First-principles data

| Formula | Symmetry | System | Theory | Result |
|---|---|---|---|---|
| Co1 Cr1 Cu1 Sn1 | P4/nmm, No. 129 | - | r²SCAN | magnetic moment 1.08 Bohr magnetons per atom |
| Co3 Ta1 | P63/mmc, No. 194 | - | r²SCAN | DOS near E_F (about ±0.2 eV) 0.830 states/eV per atom; relative energy E_rel (reference: R-3m structure) 7.19 meV per atom |
| Ag2 Au1 Ni1 | P4/mmm, No. 123 | at 4.5 GPa | PET-OMAD-S (machine-learned potential) | volume 14.6 Å³ per atom |
| C9H8BrNO | P-1, No. 2 | at 6 GPa | rVV10 | lowest Γ-point phonon frequency excluding acoustic modes (imaginary reported as negative) 76.23 cm⁻¹ |
| Ta2Sn3S10 | P-3m1 | - | rev-vdW-DF2 | formation enthalpy -0.73 eV per atom |
| Si1 Y2 Zn1 | P4/mmm, No. 123 | - | r²SCAN | mean Fermi velocity ⟨v_F⟩ 4.019 10⁵ m/s |
| Au2 Pd1 Zn5 | I4/mmm, No. 139 | at 8 GPa | r²SCAN | computed band-gap energy 0.00 eV |
| Al3 Cu3 Ru1 | R3m, No. 160 | +2% uniaxial strain along [11-20], other dimensions held | HSE | DOS near E_F (about ±0.2 eV) 0.363 states/eV per atom; strain energy 3.378 meV per atom; uniaxial tensile stress (negative in compression) 3.711 GPa |
| Ag3 Co6 Rh1 | P3m1, No. 156 | - | r²SCAN | DOS near E_F (about ±0.2 eV) 0.654 states/eV per atom; spin polarisation in the vicinity of the Fermi level -53.63 %; largest local spin magnetic moment μ_spin 2.018 μB |
| Pr2O3 (praseodymium(III) oxide) | P-3m1, No. 164 | -1.2% biaxial strain in the (11-20) plane | MACE-MPA-0 (machine-learned potential) | strain energy 2.277 meV per atom; half-trace of the in-plane stress tensor (compression negative) -1.912 GPa |
| ordered Ge0.25Si0.75 | P-4m2, No. 115 | - | GFN1-xTB (tight binding) | bulk modulus B_0 81 GPa |
| TaNb6 | I4/mmm | +2.4% biaxial strain in the (001) plane | GGA-PBEsol | DOS near E_F (about ±0.2 eV) 1.513 states/eV per atom; half-trace of the in-plane stress tensor (compression negative) 4.606 GPa |